Computed values

Calculations on an osmium-on-magnesium substitution (Os_Mg) in magnesia (charge +2, spin 1, about D4h symmetry, nucleus: Os with 6 O at 1.98 to 2.05 Å, part of the defect and with the most spin) with DD-PBE0 on HSE06 geometries (remark: transition-metal guests' couplings missed their lab check; much of the isotropic part may be the PAW potential's error; the PAW potential made test molecules' isotropic parts too large; the orbital term is left out, and may be large; the isotropic part lacks core polarization) yield an isotropic hyperfine parameter a of ¹⁸⁹Os of -407 MHz.
Calculations on an osmium-on-aluminum substitution (Os_Al) in aluminium nitride (charge +3, spin 1, about C3v symmetry, nucleus: Os with 4 N at 1.86 to 1.90 Å, part of the defect and with the most spin) with DD-PBE0 on HSE06 geometries (remark: transition-metal guests' couplings missed their lab check; much of the isotropic part may be the PAW potential's error; the PAW potential made test molecules' isotropic parts too large; the orbital term is left out, and may be large; the isotropic part lacks core polarization) yield an isotropic hyperfine parameter a of ¹⁸⁹Os of -261 MHz.
Calculations on an osmium-on-zirconium substitution (Os_Zr) in m-zirconium oxide (charge -1, spin 1/2, about C1 symmetry, nucleus: Os with 6 O at 2.01 to 2.21 Å, part of the defect and with the most spin) with HSE (remark: transition-metal guests' couplings missed their lab check; much of the isotropic part may be the PAW potential's error; the PAW potential made test molecules' isotropic parts too large; the orbital term is left out, and may be large; the isotropic part lacks core polarization; in a test radical the isotropic part was over 25% off the all-electron value) yield an isotropic hyperfine parameter a of ¹⁸⁹Os of -242 MHz.